Simulation summary

r2SCAN gives an O atom (bonded to 3 Ga; 3.34 Å from the defect) at interstitial H (charge -1; as H on metal; nearest metals Ga at 1.6 Å, Zn at 2.7 Å, Ga at 3.1 Å, Ga at 3.2 Å and Zn at 3.3 Å) in amorphous mixed oxide of indium, gallium and zinc in the atomic proportions 1:4:1 (remark: not checked against measurements; a learned potential made the glass; usually not the lowest form at this charge; without the cell's charged background, about 0.2 eV higher per unit of positive charge; with the core hole its sign may differ) an initial-state O 1s binding-energy shift (relative to its element's mean in the defect-free film) of 0.16 eV and an initial-state O 1s binding-energy shift (relative to the same atom without the defect) of -0.04 eV.
RPBE gives an O vacancy near the interface of amorphous HfO2 on amorphous SiO2 (1.3 Å into the amorphous HfO2 from interface 2, total charge 0, reaction: the O vacancy + H2 → 2 H on its cations) (remark: one path at one site in one model; not checked against measurements) an energy of the initial state relative to the neutral site alone and H2 in the gas of 1.73 eV, an energy of the transition state relative to the neutral site alone and H2 in the gas of 1.87 eV and an energy of the final state relative to the neutral site alone and H2 in the gas of -0.15 eV.
LAK on r2SCAN geometries gives an O atom (bonded to 3 Ga and 1 Zn; 2.94 Å from the defect) at interstitial H (charge +1; as a hydroxyl; nearest metals Ga at 2.4 Å, Zn at 2.5 Å, Zn at 2.5 Å, Ga at 2.6 Å and Ga at 2.8 Å) in amorphous Ga-Zn oxide (Ga:Zn = 5:1) (remark: such values missed their lab check; a learned potential made the glass) a quadrupole coupling C_Q of ¹⁷O of -2.88 MHz.
r2SCAN predicts that Si-site W in the core of the 90° Si-core Shockley partial in C1 Si1 (space group F4̄3m) (Burgers vector 1/6⟨112⟩, line along ⟨110⟩, glide plane (111), core structure: glide set, with the double-period reconstruction, one defect per 12.3 Å of line) (remark: this method missed its lab check in Si) has a binding energy to the dislocation (positive if they attract, Fermi level 0.52 eV above the valence band) of 0.77 eV and a binding energy to the dislocation (positive if they attract, Fermi level 1.72 eV above the valence band) of 1.24 eV.
r2SCAN ΔSCF on r2SCAN+rVV10 geometries predicts that a C atom (in C12H31MoN4, which has no bond to the surface; bonded to 3 H and N; C-N 1.48 Å; one of 3 alike) of reacted Mo(NtBu)2(NMe2)2 (turned into C12H31MoN4 (with H from the slab, with no bond to the surface)) on Ru(0001) with one fcc-bound H atom per top-layer Ru atom (adsorption density 0.63 nm⁻²) (remark: its lab check passed, but had no case like this; other products may be lower; a charge-transfer final state, so the main line may lie higher) has a core-level C 1s binding energy (from the Fermi level, calibrated to one measured line) of 286.57 eV.
ωB97M-V/SMD//B3LYP-D4 gives the conversion of H₂O₂ and Si(OH)₂(NHSiH₃)(CH₂SiH₃) to SiH₃(NH₂) and Si(OH)₂(OOH)(CH₂SiH₃) in an aqueous medium (1 molar in pure water, molecules treated as undissociated, explicit solvent omitted) (remark: checked against only a few measurements) a Gibbs energy of reaction at 25 °C of -15.9 kJ/mol and an electronic energy of reaction of -11.8 kJ/mol.
DD-PBE0 on HSE06 geometries gives Ca on Ga's site next to F on O's site in β-Ga2O3 (space group C2/m) (charge +1, spin 1/2, on the O site with 3 Ga at a mean 1.91 Å and the Ga site with 6 O at a mean 2.00 Å, about C1 symmetry, nucleus: Ga with 6 O at 1.93 to 2.07 Å, 2.07 Å from the atom with the most spin) a quadrupole coupling eQVzz/h of ⁶⁹Ga of 15.6 MHz and a net spin on the atom (in its Voronoi cell) of -0.005 electrons.
a mean-field microkinetic model on rev-vdW-DF2 (worse than guessing on published processes) predicts that thermal ALD of ZrSi₂ on Si-terminated ZrSi₂(021) (axes c < a < b) from ZrCl₄, then SiH₂Cl₂ (doses: 10 Pa for 2 s then 100 Pa for 10 s, with 5 s purges) (remark: this model missed its lab check; some by-products' volatility is assumed; saturation is unsure, as dense layers rebuild the surface; no growth of ZrSi2; that may be false, as this functional puts deposition too far uphill) has a net Si growth per cycle (300 °C) of 0.00 atoms/nm², a net Zr growth per cycle (300 °C) of 0.00 atoms/nm², a net Si growth per cycle (400 °C) of 0.086 atoms/nm² and a net Zr growth per cycle (400 °C) of 0.043 atoms/nm².
optB88-vdW//rev-vdW-DF2 gives the reaction chd* → cyclo[CH2CHCHCHCHCH]* + H* on Ir(111) precovered with 2.5 Me-amd per nm² (1.61 nm² cell, Me-amd: N,N'-dimethylacetamidinate, chd: 1,3-cyclohexadiene) (remark: the same calculation in rev-vdW-DF2 missed its lab check on clean surfaces' barriers; any barrier to entering the layer is left out) an energy of the transition state relative to the gas-phase reactant of -0.71 eV.
r2SCAN+rVV10//rev-vdW-DF2 gives the reaction Al(hfac)I2* → AlI2* + hfac* on Al/Cu-terminated θ-CuAl2(101) (hfac: hexafluoroacetylacetonate) (remark: the same calculation in rev-vdW-DF2 missed its lab check; DFT didn't follow the whole path) an activation barrier from the adsorbed reactant of 0.69 eV and an energy of the transition state relative to the gas-phase reactant of -1.37 eV.
r2SCAN-D4//ωB97X-D3(BJ) gives the reactant complex of the gas-phase ligand exchange In(CH3)3 + Si(CH3)3(N(CH3)2) → In(N(CH3)2)(CH3)2 + Si(CH3)4 (S = 0) (remark: not checked against measurements) an enthalpy at 298 K relative to the separated reactants of -65.9 kJ/mol.
optB86b-vdW on r2SCAN geometries predicts that Zn diffusion via vacancies in vanadium nitride (V₂N) (space group P3̄1m) (on the V sublattice, in a pair with one V vacancy) (remark: not checked against measurements; a structure wasn't relaxed in its final electronic state) has a solute-vacancy binding energy (positive if they attract) of 0.20 eV.
HSE06 gives In_{Hf} in ferroelectric orthorhombic HfO₂ (charge -2, spin 1/2, about C1 symmetry, nucleus: O with 2 Hf at 2.03 Å and 1 In at 2.15 Å, 2.15 Å from the atom with the most spin) (remark: this charge is never the stable one; the electron may be partly the host's own) an isotropic ¹⁷O hyperfine coupling a of -110 MHz, an axial ¹⁷O hyperfine coupling b (A∥ = a + 2b) of -8.63 MHz, a quadrupole coupling eQVzz/h of ¹⁷O of 1.78 MHz, a field-gradient asymmetry η of 0.61, a net spin on the atom (in its Voronoi cell) of 0.070 electrons and a net s spin on the atom (in its PAW sphere) of 0.012 electrons.
RPBE on r2SCAN geometries predicts that dissolved Si in HfB2 (space group P6/mmm) (rich limits set by the pure elements or spontaneous vacancies, ignoring other compounds) (remark: the same calculation in r2SCAN missed its lab check; may not be converged with the cell's size; this route is in doubt) has an equilibrium activation energy of diffusion by Hf vacancies, from its most stable site (Hf-rich) of 12.60 eV and an equilibrium activation energy of diffusion by Hf vacancies, from its most stable site (B-rich) of 5.26 eV.
optB86b-vdW gives an AbC AbC-stacked parallel bilayer of CdI₂-structured ZnBr₂ on HfSe₂ (stacking listed bottom to top, anions in uppercase, layers strained to a common in-plane lattice constant) (remark: not checked against measurements) a valence band maximum relative to the vacuum above of -5.535 eV and a conduction band minimum relative to the vacuum above of -5.042 eV.
PBEsol on r2SCAN geometries gives an Ru atom dissolved interstitially in amorphous Ge₂As₃Se₅ (charge state q = +1, electron chemical potential at midgap, average over the cells' most stable sites) (remark: not checked against measurements; a learned potential made the glass; the guest binds to a flaw of the glass in some cells; the glass settled further in some cells) a solution energy (against bulk Ru) of 0.17 eV and a solution energy (against a free Ru atom) of -7.60 eV.